Within RPBE, an isolated Ir adatom at an Al-alloyed A-type step edge on Ir(111) (Al in alternate edge sites) (remark: the adatom is metastable, as it's lower once it enters or rearranges the surface; the added element's arrangement is assumed) is found to have an energy at the step's foot relative to the terrace of -1.517 eV.
Within r2SCAN+rVV10, single manganese atom on free-standing graphene with a four-atom vacancy centred on one C with its three neighbours, its 6 edge atoms each bonded to one H (remark: not checked against measurements; assumes that the spin changes freely) is found to have a barrier to pass through the sheet from where it lands of 1.05 eV.
a pair of neutral Na and Tl atoms in vacuum (spin-polarized (unrestricted), lowest state found) was studied in scalar-relativistic r2SCAN, where its expectation value of S² (0.6 Å apart) equals 0.00, its expectation value of S² (0.7 Å apart) equals 0.00, its expectation value of S² (0.8 Å apart) equals 0.00, its expectation value of S² (0.9 Å apart) equals 2.01, its expectation value of S² (1 Å apart) equals 2.50 and its expectation value of S² (1.1 Å apart) equals 2.04.
The reaction O-H* + Si3H8 → O-SiH(SiH3)2* + H2 on a-Al2O3 with a surface OH coverage of 7.2 per nm² (A = 1.11 nm², P = 10 Pa) was studied in transition-state theory on ωB97M-V//r2SCAN+rVV10 (remark: r2SCAN+rVV10 missed its lab check on sticking probabilities; a higher saddle may lie on the way; includes a surface proton's move; one patch of a glass that a learned potential made; other bonds change too; the slab has a lower form), where its log10 of the net rate per site in s⁻¹, ignoring competing reactions (150 °C) equals -4.9, its log10 of the net rate per site in s⁻¹, ignoring competing reactions (250 °C) equals -4.3, its log10 of the net rate per site in s⁻¹, ignoring competing reactions (350 °C) equals -3.9 and its log10 of the net rate per site in s⁻¹, ignoring competing reactions (450 °C) equals -3.6.
host Hf-O bond close to the interface of an amorphous HfO2 film on amorphous In3GaZn2O8 (1.7 Å into the amorphous HfO2 from interface 2, total charge 0, reaction: Hf-O + H2 → Hf-H + H-O) was studied in HISS (remark: one path at one site in one model; not checked against measurements), where its forward barrier equals 1.32 eV, its reverse barrier equals 0.68 eV and its reaction energy (final less initial state) equals 0.64 eV.
A Ga atom (neighbours O at 1.83, 1.83, 1.90 and 1.90 Å; nearest metal Zn at 3.07 Å; 7.18 Å from the defect) at an O vacancy holding one H (charge 0; as H on metal; the missing O was bonded to 1 Ga and 3 Zn; nearest metals Zn at 2.0 Å, Zn at 2.0 Å, Ga at 2.0 Å, Zn at 2.1 Å and Zn at 3.6 Å) in amorphous Ga-Zn-O with Ga:Zn = 1:1 was studied in r2SCAN (remark: not checked against measurements; a learned potential made the glass; this method's Ga and In couplings were 30 to 70% too small in two measured radicals; the isotropic part lacks core polarization; this form is never the stable one in HSE06), where its isotropic ⁶⁹Ga hyperfine coupling equals 98.0 MHz, its principal ⁶⁹Ga hyperfine value (smallest in size) equals 93.0 MHz, its principal ⁶⁹Ga hyperfine value (middle in size) equals 94.0 MHz and its principal ⁶⁹Ga hyperfine value (largest in size) equals 106 MHz.
Within PW6B95-D3(BJ)//ωB97X-D3(BJ), the gas-phase reaction Ru(TMM)(CO)2 + NH3 → RuH(NH2)(TMM)(CO)2 (tmm: trimethylenemethane) (remark: the same calculation in ωB97M-V missed its lab check on activation energies) is found to have an activation enthalpy at 298 K (from separated reactants, singlet path) of 101.5 kJ/mol.
The reaction MgCl* + F* + HCl(g) → MgCl2* + HF(g) at a top Mg atom (originally bonded to 5 F) on MgF2 (110) surface (1.58 nm² surface cell) was studied in rev-vdW-DF2//r2SCAN+rVV10 (remark: not checked against measurements; a state may be metastable), where its reaction energy of the ligand's uptake equals 0.34 eV.
Within r2SCAN+rVV10//rev-vdW-DF2, the elementary step AlH(CH3)2* → AlH(CH3)* + CH3* over the Al termination of θ-CuAl2(001) in the presence of 2.2 preadsorbed acac ligands per nm² (1.83 nm² cell, acac: acetylacetonate) (remark: the same calculation in rev-vdW-DF2 missed its lab check on clean surfaces' barriers; the layer has a lower arrangement that the search missed; the surface itself rearranges; counts from the reactant's rearranged layer) is found to have an energy of the transition state relative to the gas-phase reactant of -1.60 eV.
Within B3LYP-D4/C-PCM with no outer waters, the [As(C2H4NO2)(OH)5]⁻ anion in water (octahedral, singlet, ligand bound by 1 amine N; ligand, in any protonation state: glycinate) is found to have a highest harmonic wavenumber of 3789 cm-1.
CH adsorbed on the (111) face of NiSi terminated by both nickel and silicon and already bearing 10.4 silicon adatoms per square nanometer (surface cell area 1.16 nm²) was studied in rev-vdW-DF2, where its net Bader charge on the adsorbate equals -1.85 e, its work function change on adsorption equals -0.23 eV and its highest harmonic wavenumber of the adsorbate equals 2941 cm-1.
The reaction O-H* + MoCp2H2 → O-MoH2(C5H5)* + CpH (MoCp2H2 = bis(cyclopentadienyl)dihydridomolybdenum) on amorphous SiO2 with 4.1 OH per nm² (1.45 nm² cell) was studied in HSE06-D3(BJ)//r2SCAN+rVV10 (remark: r2SCAN+rVV10 missed its lab check on barriers; one patch of a glass that a learned potential made; the reference surface relaxed to a lower form; the slab has a lower form), where its transition-state energy (relative to the separated reactants) equals 0.09 eV.